{"compound": "In2CO", "space_group": "R-3m", "method": "r2SCAN meta-GGA", "density of states N(E) averaged over approximately E_F ± 0.2 eV [states/eV per atom]": 0.100}
{"compound": "PtLi2Cu4", "space_group": "I4/mmm", "method": "r2SCAN meta-GGA", "mean atomic volume [Å³/atom]": 13.5}
{"compound": "GaAlB2P4", "space_group": "Cm", "method": "r2SCAN meta-GGA", "m_e* [m0]": 0.37}
{"compound": "tantalum diselenide", "space_group": "R-3m", "system": "strained +1.12% in shear between [1-100] and [11-20]", "method": "r2SCAN+D3(BJ)", "density of states N(E) averaged over approximately E_F ± 0.2 eV [states/eV per atom]": 0.532, "Fermi-surface average of v_F [10⁵ m/s]": 5.041, "total energy per atom referenced to zero strain [meV/atom]": 0.503, "τ [GPa]": 0.628}